At the r2SCAN level, Ta2VO6 (space group #12) shows a calculated largest gap near EF of 1.072 eV and a calculated energy separation between the highest filled and lowest empty states of 1.072 eV.